{"compound": "threefold-coordinated Si atom with one dangling bond and three Si neighbours, near the interface between HfSiO4 and Si(001)", "system": "0.5 Å into the Si from interface 2, the lower (001) face of Si against HfSiO4, total charge +1, reaction: Si-H → bare Si + H in a nearby bond", "method": "r2SCAN meta-GGA", "remark": "one path at one site in one model; the same calculation in HSE06 missed its lab check", "energy of the transition state relative to the neutral passivated site alone and a hole at the valence edge of Si [eV]": 2.38, "energy of the final state relative to the neutral passivated site alone and a hole at the valence edge of Si [eV]": 1.88}